DFT results

Si0.5Ge0.5(100) slab with one Si-bound OH and one Ge-bound H per dimer, alternating between the two sides of the row, Ru atom (in O3Ru; bonded to 3 O, and to Ge of the surface) of reacted RuO4 (split into O2Ru (on Ge and Si), O (on Si) and O (on Ge and Si)), θ = 0.82 nm⁻² | r²SCAN+rVV10 (remark: one random arrangement of the alloy; other products may be lower) | shortest bond length Ru-O 1.65 Å | longest bond length Ru-O 2.22 Å | bond length Ru-Ge (to the surface) 2.44 Å | height above the adsorbate-free surface's top heavy atom 0.0 Å